Calculated properties

NaMgGaF6 (space group P-31c) | DFT (r2SCAN) | energy separation between the two highest valence bands 0.00 eV
HfP2S6 (space group P42/m, #84) | DFT (r2SCAN) | energy separation between the two highest valence bands 0.00 eV
Ca3Sn2 (space group P43212, #96) | DFT (r2SCAN) | energy separation between the two highest valence bands 0.00 eV
LiScSiO4 (space group Pnma, #62) | DFT (r2SCAN) | energy separation between the two highest valence bands 0.00 eV
Cs5AgO2Te (space group P4/mmm, #123) | r²SCAN+rVV10 | energy separation between the two highest valence bands 0.00 eV
RbNaAl2Cl8 (space group R-3, #148) | r²SCAN+rVV10 | energy separation between the two highest valence bands 0.00 eV
M'-fergusonite holmium orthotantalate | DFT (r2SCAN) | energy separation between the two highest valence bands 0.10 eV
AcMg2VN4 (space group Pmn21) | DFT (r2SCAN) | energy separation between the two highest valence bands 0.08 eV
La2ZrN2Se2 (space group I4/mmm, #139) | DFT (r2SCAN) | energy separation between the two highest valence bands 0.00 eV
C9H8N2O2S (space group P21, #4) | r²SCAN+rVV10 | energy separation between the two highest valence bands 0.00 eV
Rb4PbMg3F12 (space group Im-3m) | DFT (r2SCAN) | energy separation between the two highest valence bands 1.23 eV
Ba4AsPCl2 (space group P2/m, #10) | r²SCAN+rVV10 | energy separation between the two highest valence bands 0.01 eV
Fr2Ag2ZrSe4 (space group C222, #21) | r²SCAN+rVV10 | energy separation between the two highest valence bands 0.09 eV
Ba6Mg7H26 (space group Immm) | DFT (r2SCAN) | energy separation between the two highest valence bands 0.32 eV
K2BeGeSe4 (space group I-4, #82) | r²SCAN+rVV10 | energy separation between the two highest valence bands 0.63 eV
C8H40N4O16P4 (space group P21/c, #14) | r²SCAN+rVV10 | energy separation between the two highest valence bands 0.00 eV